Compound; Symmetry; System; Functional; Remark; Result; expt.
lithium magnesium bismuth oxide (Li3Mg2BiO6); C2/m; -; PBEsol; without LO-TO splitting; ω_max(Γ) 567 cm-1; -
tantalum niobium antimonide (TaNb2Sb3); Imm2; at a pressure of 6 GPa; HSE06; -; calculated bandgap 0.00 eV; -
potassium sodium iridium hydride (K2NaIrH6); Fm-3m; -0.8% equibiaxial strain in (110); r2SCAN; -; volume 12.7 A^3/atom; -
cassiterite (stannic oxide); -; uniaxial strain ε = +2.4% along [100]; TASK; -; calculated lowest direct bandgap 2.668 eV; unstrained SnO2 (P42/mnm): band gap 3.54 eV